r2SCAN run on amorphous ternary oxide containing gallium and zinc in a mole ratio of 5 to 1, Ga atom (bonded to 4 O; 2.66 Å from the defect) (the lower in coupling of 2 such) at an O vacancy with two H 2.7 and 4.2 Å away (charge +2; as one H on metal and a hydroxyl; the missing O was bonded to 3 Ga; the metals nearest to the vacant site are Ga at 2.0 Å, Ga at 2.1 Å, Ga at 2.4 Å, Ga at 2.8 Å and Ga at 3.4 Å) (remark: such values missed their lab check; a learned potential made the glass) finished: C_Q(⁷¹Ga) = 19.3 MHz, EFG asymmetry parameter η = 0.14
HSE06 on r2SCAN geometries run on amorphous In-Ga oxide (In:Ga = 1:5), Ga atom (with a share of the trapped electrons; neighbours O at 1.86, 1.95 and 1.97 Å; nearest metal In at 2.62 Å; 1.04 Å from the defect) at an O vacancy (charge 0; the missing O was bonded to 2 In and 2 Ga; nearest metals Ga at 1.0 Å, Ga at 2.2 Å, In at 2.2 Å, In at 2.8 Å and Ga at 3.2 Å) (remark: such values missed their lab check; a learned potential made the glass) finished: C_Q(⁷¹Ga) = -18.8 MHz, EFG asymmetry parameter η = 0.88
LAK on r2SCAN geometries run on amorphous ternary oxide containing gallium and zinc in a mole ratio of 1 to 1, Ga atom (bonded to 4 O; 3.84 Å from the defect) at interstitial H (charge -1; as H on metal; nearest metals Zn at 1.6 Å, Zn at 1.8 Å, Ga at 2.9 Å, Zn at 3.2 Å and Zn at 3.3 Å) (remark: such values missed their lab check; a learned potential made the glass; usually not the lowest form at this charge) finished: C_Q(⁷¹Ga) = -24.7 MHz
HSE06 on r2SCAN geometries run on amorphous ternary oxide containing gallium and zinc in a mole ratio of 2 to 1, Ga atom (bonded to 4 O; 3.17 Å from the defect) at an O vacancy with one H 3.5 Å away (charge -1; as H on metal; the missing O was bonded to 2 Ga and 1 Zn; the metals nearest to the vacant site are Ga at 1.3 Å, Ga at 1.8 Å, Zn at 2.1 Å, Ga at 3.2 Å and Ga at 3.5 Å) (remark: such values missed their lab check; a learned potential made the glass; metals trap two of the electrons) finished: C_Q(⁷¹Ga) = 31.8 MHz
r2SCAN with semicore states run on amorphous In-Ga oxide (In:Ga = 2:1), Ga atom (bonded to 5 O at 1.86 to 2.05 Å), defect-free, quenched sample 8 (remark: such values missed their lab check; a learned potential made the glass) finished: C_Q(⁷¹Ga) = -9.4 MHz
LAK on r2SCAN geometries run on amorphous In-Ga-Zn oxide (In:Ga:Zn = 1:4:1), Ga atom (bonded to 4 O at 1.80 to 1.90 Å) (the higher in coupling of 2 such), defect-free, quenched sample 8 (remark: such values missed their lab check; a learned potential made the glass) finished: C_Q(⁷¹Ga) = 25.3 MHz
r2SCAN run on amorphous ternary oxide containing indium and gallium in a mole ratio of 1 to 2, Ga atom (bonded to 5 O; 3.63 Å from the defect) at an O vacancy holding one H (charge -1; as H on metal; the missing O was bonded to 3 Ga; nearest metals Ga at 2.0 Å, Ga at 2.0 Å, Ga at 2.6 Å, In at 3.2 Å and Ga at 3.3 Å) (remark: such values missed their lab check; a learned potential made the glass; metals trap two of the electrons, and in HSE06 such forms are almost never as stable as charge +1) finished: C_Q(⁷¹Ga) = -19.3 MHz, EFG asymmetry parameter η = 0.23
HSE06 on r2SCAN geometries run on am-Ga2O3, Ga atom (bonded to 4 O; 3.77 Å from the defect) at an O vacancy (charge +2; the missing O was bonded to 2 Ga; nearest metals Ga at 2.5 Å, Ga at 2.9 Å, Ga at 3.2 Å, Ga at 3.4 Å and Ga at 3.6 Å) (remark: such values missed their lab check; a learned potential made the glass; includes a lasting rearrangement of the glass) finished: C_Q(⁷¹Ga) = -18.7 MHz
r2SCAN run on amorphous oxide with a metal composition of In:Ga:Zn = 1:2:1, Ga atom (bonded to 5 O; 3.92 Å from the defect) at an O vacancy holding one H (charge +1; as H on metal; the missing O was bonded to 1 In and 2 Ga; nearest metals Ga at 1.9 Å, In at 2.1 Å, Ga at 2.4 Å, Zn at 2.8 Å and In at 3.6 Å) (remark: such values missed their lab check; a learned potential made the glass) finished: C_Q(⁷¹Ga) = 19.8 MHz, EFG asymmetry parameter η = 0.18
HSE06 on r2SCAN geometries run on amorphous oxide with a metal composition of In:Ga:Zn = 3:2:1, Ga atom (bonded to 4 O; 3.36 Å from the defect) at an O vacancy holding two H (charge +2; as one H on metal and a hydroxyl; the missing O was bonded to 2 In, 1 Ga and 1 Zn; nearest metals Zn at 1.8 Å, Ga at 1.9 Å, In at 2.8 Å, In at 2.8 Å and In at 3.2 Å) (remark: such values missed their lab check; a learned potential made the glass; the sign means little, as η is near 1) finished: C_Q(⁷¹Ga) = -19.1 MHz
r2SCAN run on amorphous InGaZnO4, Ga atom (bonded to 5 O; 3.29 Å from the defect) at an O vacancy with one H 2.1 Å away (charge -1; as H on metal; the missing O was bonded to 1 Ga and 2 Zn; the metals nearest to the vacant site are Zn at 1.4 Å, Ga at 1.6 Å, Zn at 2.8 Å, Zn at 3.4 Å and Zn at 3.6 Å) (remark: such values missed their lab check; a learned potential made the glass; metals trap two of the electrons, and in HSE06 such forms are almost never as stable as charge +1) finished: C_Q(⁷¹Ga) = -16.7 MHz, EFG asymmetry parameter η = 0.09